First-principles data

Al2PBi (Pmc21); r2SCAN+SOC; calculated bandgap energy: 0.51 eV
Ag3Pt (Pm-3m); HSE12s; calculated bandgap energy: 0.00 eV